{"formula": "hexagonal Ir3 Zr7", "sg": "P63mc", "xc": "DFT-r2SCAN", "mean Bader charge (Zr) [e]": 1.16, "mean Bader charge (Ir) [e]": -2.72}
{"formula": "Ta3MnRu4", "sg": "Pmmm", "xc": "DFT-r2SCAN", "magnetic moment [μB/atom]": 0.0}
{"formula": "monoclinic Mo1 Nb3 Te8", "sg": "Pm", "xc": "DFT-HSE06", "theoretical least direct gap [eV]": 0.20}
{"formula": "monoclinic As2 C4 F18 N2 Zn1", "sg": "P21/c", "xc": "r2SCAN+rVV10 shifted to the HSE06 gap", "refractive index at 589 nm (at 10° from c)": 1.41, "refractive index at 589 nm (along b)": 1.42, "refractive index at 589 nm (at 23° from a)": 1.50}